Calculated properties

| Formula | Space group | Theory | Optical absorption edge at 1 μm⁻¹ (direct transitions only) [eV] | Computed absorption onset relative to the band gap [eV] | Optical absorption edge at 10 μm⁻¹ (direct transitions only) [eV] | Optical absorption coefficient for vertical transitions at a wavelength of 589 nm [per μm] | Ideal PCE at 0.5 μm absorber thickness (direct transitions only) [%] |
|---|---|---|---|---|---|---|---|
| RbCdBr2F | P21/m | r²SCAN+rVV10 shifted to the HSE06 gap | 4.42 | 0.21 | 5.11 | 0.00 | 0.0 |